Calculated properties

(001)-oriented polar orthorhombic Hf₀.₅Zr₀.₅O₂ (space group Pca2_1) between short-circuited (110)-oriented vanadium electrodes, 8 cation planes thick, ordered alloy, bcc V strained to fit the film, abrupt single-domain model, polarization counted from cubic fluorite, at the interface that the polarization points away from
functional: r2SCAN+rVV10
remark: not checked against measurements
areal density of contacts from the film's O to the electrode's V: 22.7 per nm²
shortest length of contacts from the film's O to the electrode's V: 1.97 Å
mean length of contacts from the film's O to the electrode's V: 2.07 Å
areal density of contacts from the film's Zr to the electrode's V: 16.4 per nm²
shortest length of contacts from the film's Zr to the electrode's V: 2.74 Å
mean length of contacts from the film's Zr to the electrode's V: 3.42 Å

a shorted capacitor of tetragonal (P4mm) BaTiO3 (001) between VO2-ended SrVO3(001) electrodes, 17 cation planes thick, ending in BaO, cubic perovskite SrVO3 strained to fit the film, abrupt single-domain model, at the interface that the polarization points away from
functional: r2SCAN+rVV10
remark: not checked against measurements
areal density of contacts from the film's O to the electrode's V: 6.4 per nm²
shortest length of contacts from the film's O to the electrode's V: 1.86 Å
mean length of contacts from the film's O to the electrode's V: 1.86 Å
areal density of contacts from the film's Ba to the electrode's O: 25.4 per nm²
shortest length of contacts from the film's Ba to the electrode's O: 2.84 Å
mean length of contacts from the film's Ba to the electrode's O: 2.84 Å

tetragonal BaTiO₃(001) thin film (space group P4mm) with vanadium (001) top and bottom electrodes shorted together, 17 cation planes thick, ending in BaO, bcc V strained to fit the film, abrupt single-domain model, polarity named as it started, at the interface that the polarization points toward
functional: r2SCAN+rVV10
remark: not checked against measurements; the electrode is strained by up to 5.9%; the film lost most of its polarization as it relaxed
areal density of contacts from the film's O to the electrode's V: 6.4 per nm²
shortest length of contacts from the film's O to the electrode's V: 1.81 Å
mean length of contacts from the film's O to the electrode's V: 1.81 Å
areal density of contacts from the film's Ba to the electrode's V: 31.8 per nm²
shortest length of contacts from the film's Ba to the electrode's V: 2.88 Å
mean length of contacts from the film's Ba to the electrode's V: 3.49 Å

a shorted capacitor of polar (Pca21) HfO2 (001) between N-ended VN(111) electrodes, 8 cation planes thick, rock-salt VN strained to fit the film, abrupt single-domain model, polarization counted from cubic fluorite, at the interface that the polarization points away from
functional: r2SCAN+rVV10
remark: not checked against measurements; an electrode reconstructed; the film reconstructed here
areal density of contacts from the film's O to the electrode's V: 7.6 per nm²
shortest length of contacts from the film's O to the electrode's V: 1.73 Å
mean length of contacts from the film's O to the electrode's V: 1.88 Å
areal density of contacts from the film's Hf to the electrode's N: 2.5 per nm²
shortest length of contacts from the film's Hf to the electrode's N: 2.23 Å
mean length of contacts from the film's Hf to the electrode's N: 2.33 Å